formula & symmetry & method & excited-electron lifetime at 2 eV from one-shot GW [fs] & hot-electron inelastic mean free path at 2 eV calculated with G0W0 [nm] & hot-electron inelastic mean free path at 5 eV calculated with G0W0 [nm] & G0W0 quasiparticle lifetime of holes 2 eV below the Fermi level [fs] & hole IMFP at 2 eV (G0W0) [nm] \\
\hline
HgCdGa & I4mm & G0W0 from r²SCAN & 11.8 & 17.8 & 3.6 & 9.7 & 12.2 \\